Simulation summary

pristine Ru(0001), intact adsorbed Hf(OMe)4, coverage 0.99 per nm² | r²SCAN on r²SCAN+rVV10 geometries | work function with the adsorbate 3.82 eV
bare Mo(110), intact adsorbed BuOH, coverage 0.89 per nm² | r²SCAN on r²SCAN+rVV10 geometries | work function with the adsorbate 3.61 eV
pristine Ir(111), intact adsorbed NF3, coverage 0.98 per nm² | r²SCAN on r²SCAN+rVV10 geometries (remark: at best metastable, as a reacted form is lower) | work function with the adsorbate 5.31 eV
clean (110) surface of RuAl, reacted HCOOH (split into CHO2 (on Al and Ru) and H (on Ru)), coverage 1.00 per nm² | r²SCAN on r²SCAN+rVV10 geometries (remark: other products may be lower) | work function with the adsorbate 4.80 eV